[r2SCAN+rVV10] CdZn2TeSe2 (space group Cc): E_f = -0.7 eV atom⁻¹
[r2SCAN+U] Mg3NiFe2O4(BO3)2 (space group Pbam): E_f = -2.4 eV atom⁻¹
[PBEsol] Co8Sn (space group I4/mmm): E_f = 0.0 eV atom⁻¹
[r2SCAN] TiNb2Mn4Zn (space group P4/mmm): E_f = 0.0 eV atom⁻¹
[r2SCAN] ZrMnAu2 (space group F-43m): E_f = -0.3 eV atom⁻¹
[r2SCAN+U] Cu3O2(O2) (space group P-1): E_f = -0.6 eV atom⁻¹
[r2SCAN+rVV10] Ge2Te (space group Cmcm): E_f = 0.0 eV atom⁻¹
[r2SCAN+rVV10] CoTa2S6 (space group P-1): E_f = -0.9 eV atom⁻¹